r²SCAN + T-matrix and Boltzmann transport predicts that a Pd_Ga center in cubic GaAs (q = -1, defect density 1×10²⁰ cm⁻³, without phonon-carrier scattering) (remark: this method missed its lab check on dopants that give free carriers; the defect's scattering is probably a little low; rough, as its electronic state depends on the k-points; rough, as an atom is too loosely held to be harmonic; sensitive to a small gap between the defect's levels) has a mean phonon scattering rate at 0.5 THz due solely to defect-induced IFC changes of 0.15 ns⁻¹, a mean phonon scattering rate at 1 THz due solely to defect-induced IFC changes of 17 ns⁻¹, a mean phonon scattering rate at 1.5 THz due solely to defect-induced IFC changes of 48 ns⁻¹, a mean phonon scattering rate at 2 THz due solely to defect-induced IFC changes of 76 ns⁻¹, a mean phonon scattering rate at 3 THz due solely to defect-induced IFC changes of 55 ns⁻¹ and a mean phonon scattering rate at 4 THz due solely to defect-induced IFC changes of 11 ns⁻¹.
PBEsol (partly with r²SCAN force constants) + T-matrix and Boltzmann transport gives a Sc_C center in diamond (C) (q = +1, defect density 1×10²⁰ cm⁻³, without phonon-carrier scattering) (remark: the same calculation in r2SCAN missed its lab check on dopants that give free carriers; rough, as its electronic state depends on the k-points; rough, as it relaxed to another structure than r2SCAN's; that move may be an artifact of one k-point; rough, as its distortion may be an artifact of one k-point) a mean phonon scattering rate at 4 THz due solely to defect-induced IFC changes of 1.2 ns⁻¹, a mean phonon scattering rate at 6 THz due solely to defect-induced IFC changes of 7.4 ns⁻¹, a mean phonon scattering rate at 8 THz due solely to defect-induced IFC changes of 55 ns⁻¹, a mean phonon scattering rate at 12 THz due solely to defect-induced IFC changes of 170 ns⁻¹, a mean phonon scattering rate at 16 THz due solely to defect-induced IFC changes of 200 ns⁻¹ and a mean phonon scattering rate at 24 THz due solely to defect-induced IFC changes of 140 ns⁻¹.